Simulation summary

We ran r2SCAN on La12Sc7Ga12SbO48(11-20) in R-3 and found that its surface energy is 1.23 J/m².
We ran r2SCAN on Sc2Si3(151) in Fdd2 and found that its surface energy is 1.19 J/m².
When sulvanite-type copper tantalum selenide(100) is calculated with r2SCAN+rVV10, the surface energy is 0.60 J/m².
We ran r2SCAN+rVV10 on the (001) surface of GeTe2 in I-42d and found that its surface energy is 0.38 J/m².
When Cs4AgCdSnSb(010) in Cm is calculated with r2SCAN+rVV10, the surface energy is 0.24 J/m².
We ran r2SCAN on the (10-10) surface of Sc3Te2Se in R-3m and found that its surface energy is 0.79 J/m².
We ran r2SCAN+rVV10 on Ba3CaTe2S3(21-30) in P6_3/m and found that its surface energy is 0.48 J/m².
When the (010) surface of ZnCoS2 in Pmc21 is calculated with r2SCAN, the surface energy is 0.51 J/m².